In7P4Sb3 (R3m) by r2SCAN => average volume per atom 29.6 A^3/atom